Calculated properties

crystal & symmetry & system & theory & remark & result \\
\hline
hydroxylated monoclinic ZrO2(001), with 7.5 bridging OH per nm² & - & reaction O-H* + TaCl5 → O-TaCl4* + HCl (first ligand exchange), 1.07 nm² cell & transition-state theory on HSE06-D3(BJ)//r2SCAN+rVV10 & r2SCAN+rVV10 missed its lab check on barriers; a higher saddle may lie on the way; a lower path may exist; the products lie above the transition state; the saddle may be that of another motion & log10 of the rate constant of crossing the barrier in s⁻¹ (from an intermediate, 100 °C) -6.1; log10 of the rate constant of crossing the barrier in s⁻¹ (from an intermediate, 200 °C) -1.8; log10 of the rate constant of crossing the barrier in s⁻¹ (from an intermediate, 300 °C) 0.9; log10 of the rate constant of crossing the barrier in s⁻¹ (from an intermediate, 400 °C) 2.9 \\
diamond (C) & - & oxygen-vacancy complex (OC–VC), charge +1, spin 1/2, about Cs symmetry, nucleus: C with 4 C at 1.54 to 1.57 Å, 4.39 Å from the atom with the most spin, mean of 2 alike & r2SCAN on HSE06 geometries & may be spin-contaminated & net spin on the atom (in its Voronoi cell) -0.028 electrons \\
NiAl & Pm-3m, no. 221 & substitutional V on the Al sublattice at an anti-phase boundary on (112), displacement vector 1/2[11-1] & r²SCAN & - & magnetic moment of V (on the site nearest the fault plane) 1.30 μB; magnetic moment of V (far from the fault) 0.22 μB \\
gas-phase reaction between Ga(CH3)3 and GeH2 yielding the insertion product Ga(GeH2CH3)(CH3)2 & - & - & CCSD(T)//ωB97X-D3(BJ) & - & reaction enthalpy at 298 K -190.1 kJ/mol \\
dissociation of adsorbed SiCl3I into adsorbed SiCl3 and I on Si/Ti-terminated C54 TiSi2(131) (a < b < c setting) & - & - & rev-vdW-DF2 & it probably has a faster way to split & Si-I distance in the transition state (breaking bond) 3.42 Å; magnitude of the transition state's imaginary frequency (rigid slab) 26 cm-1; net Bader charge on the adsorbate in the transition state -1.03 e; zero-point correction to the forward barrier 0.00 eV \\
HfO2 on Si(001) & - & added O atom (bonded to 1 H at 0.98 Å and 1 Si at 1.64 Å with an angle of 115°; 0.6 Å into the amorphous HfO2 from the interface) at a Si dangling bond (backed by two Si and one O) with added OH (charge 0; 0.4 Å into the amorphous HfO2 from the interface) in a stack & PBEsol ΔSCF on HSE06 geometries & atoms' shifts narrowly missed their lab check; one small model of the interface & core-level O 1s binding-energy shift (relative to the mean line inside the amorphous HfO2 without the defect) 1.03 eV; initial-state part of the O 1s shift (relative to the mean line inside the amorphous HfO2 without the defect) 0.39 eV; final-state (screening) part of the O 1s shift (relative to the mean line inside the amorphous HfO2 without the defect) 0.64 eV \\
Ta$_{4}$N$_{5}$ & I4/m, No. 87 & gold atom occupying a nitrogen lattice site, most favorable crystallographically distinct site & PBEsol on r2SCAN geometries & not checked against measurements & solution energy (against bulk Au and N2) 5.10 eV \\
LuCu2 & Imma, no. 74 & - & r²SCAN & not checked against measurements & product ρλ of resistivity and mean free path (constant mean free path, along a) 8.17 ×10⁻¹⁶ Ω m²; product ρλ of resistivity and mean free path (constant mean free path, along b) 14.6 ×10⁻¹⁶ Ω m²; product ρλ of resistivity and mean free path (constant mean free path, along c) 15.1 ×10⁻¹⁶ Ω m²; product ρλ of resistivity and mean free path (constant mean free path, averaged over directions) 11.7 ×10⁻¹⁶ Ω m² \\
Hf0.75Zr0.25O2:Sr (Pca2₁, 6.25% cation-site substitution, 3.12% of O sites vacant for charge balance) & - & zero stress, single Hf23Zr7Sr2O62 SQS, homogeneous polarization switching via Pbcm, O ions crossing the cation planes & LDA & the same calculation in r2SCAN+rVV10 missed its lab check; real films switch at far lower fields & intrinsic coercive field from the path's steepest slope (forward) 18.4 MV/cm; intrinsic coercive field from the path's steepest slope (backward) 18.5 MV/cm \\
AlN(10-10) terminated by one OH per top Al and one H per top N & - & etch step *NH + HF(g) → F (on 1 Al) + *NH-H (HF splitting its H-F bond), 0.93 nm² supercell & transition-state theory on ωB97M-V//r2SCAN+rVV10 & not checked against measurements; the surface is metastable, as it has a lower form & log10 of the rate of crossing the barrier in s⁻¹ (from the gas at 1 Torr, per free site, 250 °C) -9.5; log10 of the rate of crossing the barrier in s⁻¹ (from the gas at 1 Torr, per free site, 600 °C) -4.9; log10 of the rate constant of crossing the barrier in s⁻¹ (from the adsorbed state, 25 °C) -18.8; log10 of the rate constant of crossing the barrier in s⁻¹ (from the adsorbed state, 250 °C) -5.5; log10 of the rate constant of crossing the barrier in s⁻¹ (from the adsorbed state, 600 °C) 1.5 \\
hydroxylated wurtzite ZnO(0001), with 5.6 bridging OH per nm² & - & reaction OH* + EtOH → OEt* + H2O (surface group's replacement), 1.08 nm² cell & ωB97M-V//r2SCAN+rVV10 & not checked against measurements; the polar slab has an unscreened field & reaction energy (from the separated reactants to the separated products, at the best site found) -0.20 eV \\
Al2Se2Te monolayer, α-In2Se3 structure, selenium-aluminum-tellurium-aluminum-selenium from the bottom & - & in a form that is polar, but stacked as AbBaC, on the polar form's lattice & LDA & not checked against measurements; the gap closes away from the polar form, so it's sensitive to the k-mesh & energy relative to the polar form -11.60 meV per 5-atom cell \\
freestanding (111)-oriented HfO2 thin film 6 cation layers thick, cut from the ferroelectric orthorhombic Pca2_1 phase & - & polar axis c, with 1 × (OH⁻ added on the positive face and H⁺ added on the negative face), doped with 1 Si for Hf per 45 Å² cell, dopants in the outermost cation layer at the polarization's positive face & r2SCAN+rVV10 & not checked against measurements; sensitive to the arrangement of H; the k-mesh can miss a band edge & ionisation energy (polarization's positive face) 6.57 eV; ionisation energy (polarization's negative face) 6.30 eV; electron affinity (polarization's positive face) 1.95 eV; electron affinity (polarization's negative face) 1.68 eV; computed band gap (counting any surface states) 4.62 eV \\
amorphous indium-gallium oxide (1:1 In:Ga) & - & O atom (bonded to 1 In and 2 Ga at 1.90 to 2.08 Å), quenched, defect-free, sample ID 6 & LAK on r2SCAN geometries & such values missed their lab check; a learned potential made the glass & quadrupole coupling C_Q of ¹⁷O 4.73 MHz \\
molybdenum substituting for aluminum at the coincidence interface of NiAl(110) with N-terminated wurtzite-type AlN(000-1) & - & substitution at the most open Al site, coverage one solute per 0.93 nm², 8 and 11 surface cells matched, relative rotation 12.4°, AlN strained 3.7% and -2.7% & r²SCAN & not checked against measurements; an idealized interface, with no sites tried inside the AlN & segregation energy from a substitutional site in bulk NiAl (negative if bound) 0.16 eV \\
hexagonal La2O3(0001) hydroxylated to 10.0 OH/nm² & - & reaction O-H* + InMe3 → O-InMe2* + CH4 (first ligand exchange), 1.20 nm² supercell & transition-state theory on r2SCAN+rVV10 & this method missed its lab check on barriers & log10 of the rate constant of crossing the barrier in s⁻¹ (from the adsorbed state, 100 °C) 3.4; log10 of the rate constant of crossing the barrier in s⁻¹ (from the adsorbed state, 200 °C) 5.3; log10 of the rate constant of crossing the barrier in s⁻¹ (from the adsorbed state, 300 °C) 6.5; log10 of the rate constant of crossing the barrier in s⁻¹ (from the adsorbed state, 400 °C) 7.3 \\
a-Si:H with C_H = 10 at.% (simulation cell: H12Si108) & - & reaction Si-Si + H2S → Si-SH + H-Si of one molecule with one Si-Si bond, typical single bond, r = 2.29 Å, attacked Si (1 H, 3 Si), leaving Si (4 Si, at 103°, 113° and 123° to the bond) & r2SCAN+rVV10 & not checked against measurements; a learned potential made the glass; some cells of the glass have a lower form & energy of the molecule beside the bond before it reacts (relative to the free gas and the empty glass) 0.30 eV \\
the reaction SiH3CH3* → SiH2CH3* + H* on Si-terminated CoSi2(111) precovered with 6.3 CH2CHCH2 per nm² & - & 1.12 nm² cell & optB88-vdW//rev-vdW-DF2 & the same calculation in rev-vdW-DF2 missed its lab check on clean surfaces' barriers; the surface itself rearranges; the search may have missed a lower arrangement of the layer; no saddle was found on the path & energy of the proposed path's top above the adsorbed reactant 2.13 eV; energy of the proposed path's top relative to the gas-phase reactant 1.67 eV \\
isolated Na adatom on Ta(110) & - & - & r2SCAN+rVV10 & this method missed its lab check on metal adatoms & adsorption energy from the free atom (negative if bound) -2.429 eV \\
amorphous indium-zinc oxide (1:2 In:Zn) & - & Zn atom (bonded to 4 O; 3.39 Å from the defect) at an O vacancy (charge 0; the missing O was bonded to 1 In and 3 Zn; nearest metals Zn at 1.5 Å, Zn at 1.7 Å, Zn at 1.8 Å, In at 2.8 Å and In at 2.9 Å) & r²SCAN & not checked against measurements; a learned potential made the glass; with the core hole its sign may differ & initial-state Zn 1s binding-energy shift (relative to its element's mean in the defect-free film) 0.04 eV; initial-state Zn 1s binding-energy shift (relative to the same atom without the defect) -0.03 eV \\
amorphous In-Ga-Zn oxide (In:Ga:Zn = 2:3:1) & - & O atom (bonded to 1 In and 2 Ga; to 1 In, 2 Ga and 1 Zn without the defect; 2.38 Å from the defect) at interstitial H (charge +1; as a hydroxyl; nearest metals Zn at 2.5 Å, In at 2.7 Å, Zn at 2.7 Å, In at 2.8 Å and Ga at 3.1 Å) & r²SCAN & such values missed their lab check; a learned potential made the glass; includes a lasting rearrangement of the glass; the sign means little, as η is near 1 & quadrupole coupling C_Q of ¹⁷O -1.69 MHz; field-gradient asymmetry η 0.92 \\
Cu & Fm-3m, no. 225 & cleavage along a (111) plane doped with S at Cu sites, S sheet density 18.09 nm⁻² (1 per primitive in-plane cell), no net charge, cleaved between atomic layers 2.06 Å apart, then relaxed with S on the surface & r²SCAN & - & Bader charge of S -0.15 e; shortest S-Cu distance 2.3 Å; height of S above the outermost host atom 2.30 Å \\
step CH3CH2I* → CH2CH2I* + H* on DMPD-precovered Ru(0001) (1.3 DMPD/nm²) & - & 1.59 nm² cell, dmpd: 2,4-dimethylpentadienyl & r2SCAN+rVV10//rev-vdW-DF2 & the same calculation in rev-vdW-DF2 missed its lab check on clean surfaces' barriers; the saddle is mainly another motion than the bond's breaking; a reactant or product has no intact minimum; the clean surface's cell may differ in width; the clean surface's value is doubtful; further bonds break past the saddle & energy of the transition state less that on the clean surface, both relative to the gas 0.21 eV \\
silicon (100) surface (2×1) whose dimers each carry one hydrogen atom and one OH group, with all the groups on the same side of the row & - & N atom (in a molecule with no bond to the surface; bonded to 2 N; accepting an H bond from O) of intact adsorbed benzotriazole, adsorption density 0.85 nm⁻² & HSE06 ΔSCF on r2SCAN+rVV10 geometries & not checked against measurements; the surface is metastable, as it has a lower form; less sure, as electrons probably drifted into a level that the hole pulls down & core-level N 1s binding-energy shift (relative to N bonded to 2 N in gaseous benzotriazole) -0.31 eV \\
alpha-quartz SiO2 & P3_221, no. 154 & germanium–potassium defect pair (Ge(Si)–K(i)), charge 0, spin 1/2, about C1 symmetry, nucleus: O with 1 Si at 1.59 Å and 1 Ge at 1.84 Å, 1.84 Å from the atom with the most spin & DD-PBE0 on HSE06 geometries & this charge is never the stable one & isotropic ¹⁷O hyperfine coupling a -142 MHz; axial ¹⁷O hyperfine coupling b (A∥ = a + 2b) -27.7 MHz; quadrupole coupling eQVzz/h of ¹⁷O -4.35 MHz; net spin on the atom (in its Voronoi cell) 0.168 electrons \\
SF6 adsorbed on Si0.5Ge0.5(100) with OH on the Si and H on the Ge of each dimer, on alternate sides of the row & - & adsorbed without dissociation, 0.82/nm² & r2SCAN+rVV10 & one random arrangement of the alloy; at best metastable, as a reacted form is lower in r2SCAN+rVV10 & deformation energy of the surface 0.01 eV; deformation energy of the adsorbate 0.01 eV; interaction energy of the deformed adsorbate and surface -0.29 eV; nonlocal dispersion term of the adsorption energy -0.20 eV \\
the gas-phase ion-pair formation e⁻ + Co(CO)2(NO)(OH2) → Co(CO)2(OH2)⁺ + NO⁻ + e⁻ & - & - & CCSD(T)//ωB97X-D3(BJ) & not checked against measurements; some of this molecule's thresholds have a large triples correction & thermochemical threshold energy at 0 K 8.24 eV \\
MoP & P-6m2, no. 187 & vacancy-mediated silver diffusion, substituting for P, as a complex with a vacant P site & PBEsol on r2SCAN geometries & the same calculation in r2SCAN missed its lab check & activation energy of diffusion at a fixed vacancy concentration 1.74 eV \\
the gas-phase ion-pair formation e⁻ + ZrCl3(NMe2) → ZrCl3⁻ + NMe2⁺ (rearranged) + e⁻ & - & - & PBE0-D3(BJ)//ωB97X-D3(BJ) & not checked against measurements; a ground state's spin is unsure & thermochemical threshold energy at 0 K 8.36 eV \\
amorphous InGaZnO4 with 6.9 OH groups/nm² & - & N atom (in C4H13HfN2O; bonded to 2 C and Hf, and to Ga of the surface) of the adsorbed product of the step O-Hf(NMe2)3* + H2O → O-Hf(NMe2)2(OH)* + HNMe2 (earlier: Hf(NMe2)4 binds at O-H and loses NMe2 as HNMe2), adsorption density 0.86 nm⁻² & r2SCAN ΔSCF on r2SCAN+rVV10 geometries & its lab check passed, but had no case like this; one small patch, and a learned potential made the glass; the surface is metastable, as it has a lower form; the product may have lower forms & core-level N 1s binding energy (from the vacuum level of the adsorbate-free surface, calibrated to one measured line) 403.60 eV \\
hydroxylated monoclinic HfO2(-111), with 2.3 terminal OH and 2.3 bridging OH per nm² & - & band of the antisymmetric Hf-O stretch of O bonded to two Hf (mixed with the antisymmetric Hf-O stretch of O bonded to three Hf; one mode per cell) at the reacting site after the step O-H* + O-Hf(OH)3* → (O)2Hf(OH)2* + H2O (earlier: HfCl4 binds at O-H and loses Cl as HCl, then H2O replaces the grafted group's Cl with OH, releasing HCl (three times)), 1.3 nm² cell & rev-vdW-DF2 & the product may have lower forms & mean length of the stretching bonds 1.923 Å \\
the first transition state in the aqueous oxidation of the Ga-P bond of Ga(OH)2(H2O)-PH2 (a cluster model of GaP) by HO2⁻ & - & 3 further explicit waters, etchant at 1 mol/L, multistep oxidation; at this point: P-O forms, O-O breaks and 2 H transfers & B3LYP-D4/C-PCM & - & Ga-P distance (bond to the leaving group) 2.367 Å; magnitude of the imaginary frequency 524 cm-1 \\